Simulation summary

p(2×2)-reconstructed Si(100) (initially bare, buckled dimers) after an uptake of 10.2 Cl atoms nm⁻², one impact of a neutral 15 eV Ar atom, incident along the normal, on a line that passes 1.55 Å from Cl 0.7 Å below the top and 1.81 Å from Cl 1.9 Å below the top, slab at 0 K by r²SCAN (remark: not checked against measurements; one trajectory, not a mean) -> net energy change of the relaxed slab plus any departed species at rest, relative to the pristine slab and the free projectile 1.74 eV
rearranged amorphous Si₃N₄ with F and NH, one impact of a neutral 50 eV Ar atom, incident at 55° from the normal, on a line that passes 0.90 Å from H 0.7 Å above the top and 0.89 Å from N at the top, slab at 0 K by PBEsol on r²SCAN geometries (remark: not checked against measurements; one trajectory, not a mean; a learned potential made the glass) -> net energy change of the relaxed slab plus any departed species at rest, relative to the pristine slab and the free projectile 6.86 eV
initially bare monoclinic HfO2(-111), after adding 10.7 HCl per nm², one impact of a neutral 25 eV Ar atom, incident along the normal, on a line that passes 1.65 Å from Cl 1.4 Å below the top and 0.67 Å from H 4.0 Å below the top, slab at 0 K by RPBE on r²SCAN geometries (remark: not checked against measurements; a longer run might end differently; one trajectory, not a mean) -> net energy change of the relaxed slab plus any departed species at rest, relative to the pristine slab and the free projectile 1.73 eV
amorphous SiO₂ with 1.4 free OH groups per nm², one impact of a neutral 25 eV Ne atom, incident along the normal, on a line that passes 0.34 Å from O 0.6 Å below the top and 1.46 Å from Si 1.2 Å below the top, slab at 0 K by r²SCAN (remark: not checked against measurements; one trajectory, not a mean; a learned potential made the glass) -> net energy change of the relaxed slab plus any departed species at rest, relative to the pristine slab and the free projectile 1.69 eV